Computed values

| Formula | Symmetry | Case | Theory | Lattice parameter along the a axis [Å] | b lattice parameter [Å] | Unit-cell edge length c [Å] | Theoretical density [g/cm^3] | Nearest-neighbor distance averaged over all atoms [Å] | Shortest center-to-vertex distance in the Zr coordination polyhedron [Å] |
|---|---|---|---|---|---|---|---|---|---|
| TiHfZrSr3O9 | Amm2 | at 20 gigapascals | LDA | 3.884 | 5.499 | 16.61 | 6.781 | 2.046 | 1.960 |